Simulation summary

- ZrC in Fm-3m, F bound to the Zr vacancy, F with 5 Zr and 2 C neighbors, host C shifted to off-lattice positions: PBEsol on rescaled r2SCAN geometries (remark: not checked against measurements; the lone vacancy reconstructs, with host C displaced off the lattice sites) interstitial F–vacancy binding energy without zero-point correction (positive = attractive) 4.27 eV, vacancy trap binding energy for the fluorine interstitial (attraction positive, r2SCAN ZPVE included) 4.28 eV